First-principles data

Task: estimate the LAK on r2SCAN geometries result for a Ga atom (with a share of the trapped electrons; neighbours O at 1.84, 1.92 and 1.95 Å; nearest metal Zn at 2.35 Å; 2.82 Å from the defect) at interstitial H (charge -1; as a hydroxyl; nearest metals Zn at 2.3 Å, In at 2.6 Å, Ga at 2.7 Å, In at 2.8 Å and Ga at 2.8 Å) in amorphous indium gallium zinc oxide with an atomic ratio of In:Ga:Zn = 1:1:4 (remark: such values missed their lab check; a learned potential made the glass; it may ionize in a larger cell; metals trap two of the electrons, and in HSE06 such forms are almost never as stable as charge +1).
Answer: ⁷¹Ga QCC (C_Q) -25.3 MHz and electric field gradient asymmetry parameter 0.38

Q: What does r²SCAN give for tetragonal (P42/nmc) ZrO2 with Lu on 12.5% of the cation sites and Nb on 12.5% of the cation sites (stress-free, one quasi-random Zr24Lu4Nb4O64 cell) (remark: not checked against measurements)?
A: The minimum pseudocubic lattice parameter is 5.103 Å, the second-longest pseudocubic lattice parameter is 5.120 Å and the longest pseudocubic lattice parameter is 5.215 Å.